Calculated properties

The reaction N-H* + Hf(NEtMe)4 → N-Hf(NEtMe)3* + HNEtMe (Hf(NEtMe)4 = tetrakis(ethylmethylamido)hafnium) at a full inhibitor layer of butanal (bound by butanal → C4H8O*; 0.9 per nm²) on amorphous Si3N4 with 4.3 NH2 and 4.3 NH per nm² (1.16 nm² cell) was studied in optB88-vdW//r²SCAN+rVV10 (remark: not checked against measurements; crowded by its periodic images; its edge-sharing tetrahedra may be unusually reactive; one patch of a glass that a learned potential made; the slab has a lower form), where its transition-state energy relative to the adsorbed state equals 0.70 eV.

Within r²SCAN+rVV10//rev-vdW-DF2, *CH$_3$NC(CH$_2$)O → *CH$_3$NC(CH)O + *H over Ru(10$\bar{1}$1) (remark: not checked against measurements) is found to have an energy change of the surface reaction, each species adsorbed on its own of -0.16 eV.

Within r²SCAN+rVV10, wurtzite-type GaN with lanthanum substituted on 16.7% of the cation sites ((0001) film, biaxial strain ε = +2%, one Ga$_{40}$La$_8$N$_{48}$ quasirandom cell, lowest-lying unconstrained +P to −P path found, 48 f.u.) is found to have a volume per cation site (TS) of 26.55 Å3, a lattice parameter ratio c/a of the transition-state structure of 1.589 and a calculated bandgap energy (at the transition state) of 1.47 eV.

Within r²SCAN with half a core hole, the mean spectrum of 8 random O atoms in amorphous InGaZnO4 of low density (5.24 g/cm³) (defect-free, quenched sample 3, 1 eV broadening, energy scale calibrated to ZnO's measured peak) (remark: not checked against measurements; a learned potential made the glass) is found to have an O K-edge peak absorption cross section (single peak) of 0.99 Mb.

An In atom (bonded to 5 O at 2.08 to 2.22 Å) in a-In–Ga–Zn–O with cation ratio In:Ga:Zn = 1:4:1 (defect-free, melt-quenched sample 2) was studied in LAK on r²SCAN geometries (remark: such values missed their lab check, which had only other elements; a learned potential made the glass), where its ¹¹⁵In NQCC (C_Q) equals -199 MHz.

Within transition-state theory on HSE06-D3(BJ)//r²SCAN+rVV10, the reaction NH3(g) → NH2* + H* (dissociative adsorption) at two neighbouring rebonded atoms at a step's foot (bare Si and bare Si) on stepped Si(001)-(2×1) with rebonded SB steps, H-terminated except at the reaction site (in-plane supercell area 4.73 nm²) (remark: r2SCAN+rVV10 missed its lab check on barriers) is found to have a base-10 logarithm of the rate constant (s⁻¹) at 400 °C, with the adsorbed state as the initial state of 10.4, a base-10 logarithm of the rate constant (s⁻¹) at 600 °C, with the adsorbed state as the initial state of 10.9, a base-10 logarithm of the rate constant (s⁻¹) at 800 °C, with the adsorbed state as the initial state of 11.3 and a base-10 logarithm of the rate constant (s⁻¹) at 1000 °C, with the adsorbed state as the initial state of 11.5.

phenol adsorbed on amorphous SiO2 with 4.1 OH per nm² (0.69 intact molecules per nm²) was studied in r²SCAN+rVV10 (remark: one small patch, and a learned potential made the glass; the surface is metastable, as it has a lower form), where its deformation energy of the substrate equals 0.09 eV, its distortion energy of the adsorbate, E$_{dist}$,ads equals 0.02 eV, its interaction energy of adsorbate and substrate frozen in their adsorbed geometries equals -1.23 eV and its change in nonlocal dispersion energy on adsorption equals -0.46 eV.

O_i point defect near the interface of a-Al$_2$O$_3$ on a-InGaZn$_4$O$_7$ (host a-Al$_2$O$_3$, depth from interface 2: 5.4 Å, bonded neighbors: 1 O at q = +2, 4 Al at q = -2, Fermi level: VBM of a-InGaZn$_4$O$_7$, reservoir: O$_2$ molecules) was studied in r2SCAN meta-GGA (remark: one site in one model; not converged with the cell's size; its depth differs with its charge; not checked against measurements), where its defect formation energy in charge state -2 equals 2.67 eV.

gaseous Zn(acac)2 (name: bis(acetylacetonato)zinc) was studied in ωB97M-V without VV10//ωB97X-D3(BJ), where its net dipole moment equals 0.01 D.

Within harmonic transition-state theory on r²SCAN+rVV10//rev-vdW-DF2, cleavage of hydrogen from surface-bound CH$_2$OH, with CHOH and H both staying adsorbed, on TaSi$_2$(10$\bar{1}$2) terminated by silicon (remark: the same calculation in rev-vdW-DF2 missed its lab check on barriers; the surface itself rearranges) is found to have a base-10 logarithm of the per-site reverse rate constant in s⁻¹ at 300 °C and unit coverages of 6.2.

the gas-phase ion-pair formation e⁻ + BH2(OH) → BH(OH)⁺ + H⁻ + e⁻ was studied in ωB97M-V//ωB97X-D3(BJ) (remark: not checked against measurements), where its thermochemical threshold at 0 K equals 10.52 eV.

heavily doped β-Ga$_2$O$_3$ (C2/m) in which Si occupies 1.67% of the Ga positions (N_Si = 6.3×10²⁰ cm⁻³) (uncharged dopants in a regular array, each next to 4 oxygen atoms, r2SCAN lattice as before doping, SOC ignored) was studied in r2SCAN meta-GGA (remark: not checked against measurements), where its scattering potential of the dopant for conduction electrons (product of cell volume and r.m.s. matrix element, wave vector change 0.56 Å⁻¹, 0.92 eV from the band edge) equals 26 eV Å³.

Within ωB97M-V//r²SCAN+rVV10, SiH$_4$ on the Ge(100)-(2×1):H surface, one H on every dimer atom (0.78 intact molecules per nm²) (remark: not checked against measurements) is found to have an adsorption energy (negative if bound) of -0.28 eV.

An O atom (of a hydroxyl; neighbours Zn at 1.99 Å (which has 4 O), Zn at 2.04 Å (4 O), Zn at 2.10 Å (5 O); H at 0.966 Å; 0.97 Å from the defect) at interstitial H (charge +1; as a hydroxyl; nearest metals Zn at 2.3 Å, Zn at 2.4 Å, Zn at 2.4 Å, Zn at 2.5 Å and Zn at 2.9 Å) in In-Zn-O in the amorphous phase (In:Zn at. ratio 1:5) was studied in r2SCAN meta-GGA (remark: not checked against measurements; a learned potential made the glass; includes a lasting rearrangement of the glass; without the cell's charged background, about 0.2 eV higher per unit of positive charge; with the core hole its sign may differ), where its O 1s XPS binding energy shift (initial-state approximation) referenced to the mean of all O sites in the defect-free film equals 0.78 eV and its initial-state contribution to the O 1s binding energy shift, referenced to the same atom with no defect present equals 1.00 eV.

gaseous TeF3⁺ (singlet, cation of: tellurium trifluoride) was studied in ωB97X-D3(BJ), where its distance from central Te to ligand F equals 1.812 angstrom and its angle between two Te–F bonds equals 95 °.

the intermediate in the aqueous cleavage of the Si-O bond of Si(OSiH3)2(CH3)-OSiH3 (a cluster model of a low-k organosilicate) by water (helped by H3PO4) (3 further explicit waters, etchant at 1 mol/L, associative path; at this point: adduct) was studied in ωB97M-V/SMD//B3LYP-D4, where its Wiberg bond index (WBI) for the Si-O bond to the departing group equals 0.34, its IAO charge on the central Si atom equals 1.76 e and its IAO atomic charge on the departing O atom equals -0.85 e.

a substitutional Ni atom in the top layer of Al(111) was studied in BEEF-vdW on rescaled rev-vdW-DF2 geometries (remark: the same calculation in rev-vdW-DF2 missed its lab check on pure metals), where its substitution energy relative to bulk Al and ferromagnetic bulk Ni equals -0.66 eV and its segregation energy E$_{seg}$ with respect to the same type of site at a depth of 4.7 Å (negative if this site is favoured) equals 0.14 eV.

substitutional Si at the Ir site of the Σ5 (310)[001] symmetric tilt grain boundary in CsCl-type IrAl (one segregated atom for every 0.85 nm² of boundary) was studied in GGA-PBEsol (remark: not checked against measurements), where its Δ(2γ_int) per solute atom in the Rice-Wang model, solute in the as-cleaved position (negative = embrittling) equals 0.11 eV.

Within RPBE//rev-vdW-DF2, SiCl$_2$/C54-TiSi$_2$(111) (Si-terminated, Si precoverage 8.8 nm⁻²) (slab cell with a surface area of 1.36 nm²) (remark: the same calculation in rev-vdW-DF2 missed its lab check on clean surfaces) is found to have an adsorption energy E$_{ads}$ (negative = bound) of -1.14 eV and a ΔE$_{ads}$ relative to the clean surface (positive = weaker adsorption) of 0.12 eV.

Within r²SCAN+rVV10, H2S adsorbed on bare α-Al2O3(0001) (coverage 0.73 per nm², intact) (remark: at best metastable, as a reacted form is lower in r2SCAN+rVV10) is found to have a shortest bond from adsorbate S to surface Al of 2.44 angstrom, a shortest S-H···O hydrogen bond length, from adsorbate H to acceptor O of 2.04 angstrom and a largest adsorption-induced change in S-H bond length of 0.032 angstrom.

A H$_{As}$ center in aluminium arsenide (1×10²⁰ cm⁻³ defects in the +2 charge state, H displaced from the lattice site on relaxation, without phonon–carrier scattering) was studied in HSE06 (partly with r²SCAN force constants) + T-matrix and Boltzmann transport (remark: the same calculation in r2SCAN missed its lab check on dopants that give free carriers; the defect's scattering is probably a little low), where its κ$_{lat}$ at 300 K with the defect modeled as a pure force-constant perturbation equals 23.6 W/m·K.

Within PBE0-D3(BJ)//ωB97X-D3(BJ), the gas-phase bond fission of MoO$_2$Cl(NH$_2$) yielding MoO$_2$(NH$_2$) + Cl (remark: not checked against measurements) is found to have a dissociation energy at 0 K of 4.28 eV.

HNMe2 adsorbed on amorphous HfO2 with 6.7 OH per nm² (0.84 intact molecules per nm²) was studied in r²SCAN+rVV10 (remark: one small patch, and a learned potential made the glass), where its total Bader charge summed over the adsorbate atoms, net of nuclear charge equals 0.06 e and its adsorption-induced vacuum level shift equals -0.40 eV.

Within r2SCAN meta-GGA, an O atom (bonded to 1 In, 1 Ga and 1 Zn; 2.87 Å from the defect) at interstitial H (charge -1; as a hydroxyl; nearest metals Ga at 2.4 Å, Zn at 2.6 Å, In at 2.9 Å, Zn at 3.0 Å and Zn at 3.0 Å) in a-In–Ga–Zn–O with cation ratio In:Ga:Zn = 1:3:2 (remark: such values missed their lab check; a learned potential made the glass; metals trap two of the electrons, and in HSE06 such forms are almost never as stable as charge +1; includes a lasting rearrangement of the glass) is found to have a C_Q (e²qQ/h) of ¹⁷O of 2.62 MHz and an asymmetry η$_Q$ of the quadrupole coupling tensor of 0.82.

the breaking of the Ge-O bond in a cluster model of SiGe, GeH$_2$(SiH$_3$)-OH, on reaction with HCl in the aqueous phase (associative route in 1 M pre-associated etchant with 3 extra explicit solvent waters) was studied in LC-ωPBE-D3(BJ)/SMD//B3LYP-D4 (remark: this method missed its lab check; no saddle was found, so a constrained structure stands in for it; in ωB97M-V/SMD it lies below a neighboring minimum, so is no barrier from that side), where its relative free energy of TS2 at 25 °C (Ge-O cleavage, separated reactants taken as zero) equals -6.9 kJ/mol.

Within r²SCAN+rVV10, the reaction Ru(EtCp)2 → Ru(EtCp)* + EtCp* (Ru(EtCp)2 = bis(ethylcyclopentadienyl)ruthenium) at a full inhibitor layer of butanal (bound by butanal → C4H7O* + ½ H2; 5.9 per nm²), less one molecule per cell, on clean Mo(110) surface (in-plane cell area 1.54 nm²) (remark: not checked against measurements; from a constrained structure, not a true saddle; the inhibitors move aside, over an unknown barrier) is found to have a transition-state energy relative to the separated reactants of 6.37 eV, a transition-state energy relative to the adsorbed state of 7.08 eV and a transition-state energy difference between the inhibited and uninhibited surfaces (inhibited − uninhibited, each at its best site) of 8.86 eV.

S$_{i}$ diffusion in scandium trialuminide in Pm$\bar{3}$m (in 1 bar H$_2$S + 1 bar H$_2$, dilute limit assumed, compound phases excluded) was studied in RPBE + harmonic transition-state theory on rescaled r²SCAN geometries and vibrations (remark: not checked against measurements), where its log10 permeability in atoms/(m·s) at 100 °C equals -21.7, its log10 permeability in atoms/(m·s) at 400 °C equals -3.2 and its log10 permeability in atoms/(m·s) at 800 °C equals 5.6.

the gas-phase reaction CoI2 → CoI + I was studied in RPBE//PBE0-D3(BJ) (remark: not checked against measurements; spin-orbit coupling is treated only roughly), where its Δ$_r$H(298 K) equals 261.6 kJ/mol.

Sc3Cu4Ge4 in Immm (r2SCAN structure, axes a < b < c) was studied in HSE06 + Boltzmann transport with a constant mean free path (remark: the same calculation in r2SCAN missed its lab check; a component's sign depends on the scattering that is assumed; so anisotropic that a polycrystal's value can lie far from the mean), where its low-field ordinary Hall constant at 295 K for a field applied along the a direction (positive if hole-like) equals 5.84 ×10⁻¹⁰ m³/C, its ordinary low-field Hall coefficient R$_H$ for B ∥ b at 295 K (negative for electrons) equals 6.21 ×10⁻¹⁰ m³/C, its low-field ordinary Hall coefficient R$_H$ at 295 K for B ∥ c equals 10.9 ×10⁻¹⁰ m³/C and its orientation-averaged normal Hall coefficient at 295 K (low field, negative for n-type conduction) equals 7.64 ×10⁻¹⁰ m³/C.

Within r²SCAN+rVV10//rev-vdW-DF2, CH$_2$NH$_2$* → CH$_2$NH* + H* on Al/Rh-terminated RhAl(110) (remark: the same calculation in rev-vdW-DF2 missed its lab check) is found to have an activation barrier relative to the adsorbed reactant of 1.02 eV.

P21/c ZrO$_2$ co-doped with 6.25% La and 6.25% Al on the cation sublattice, charge-compensated by vacancies on 3.12% of O sites (zero external stress, random alloy modelled by one Zr$_{28}$La$_2$Al$_2$O$_{62}$ SQS) was studied in GGA-PBEsol (remark: not checked against measurements), where its shortest pseudocubic lattice parameter equals 5.155 angstrom, its length of the middle pseudocubic axis equals 5.212 angstrom and its maximum pseudocubic lattice parameter equals 5.271 angstrom.

Within BEEF-vdW on rescaled rev-vdW-DF2 geometries, the Mg_Rh defect 2.2 Å below the Rh(111) surface (remark: the same calculation in rev-vdW-DF2 missed its lab check on pure metals) is found to have a substitution energy of Mg for Rh relative to bulk Mg and bulk Rh of -1.03 eV and a segregation energy E$_{seg}$ with respect to the same type of site at a depth of 4.3 Å (negative if this site is favoured) of -0.38 eV.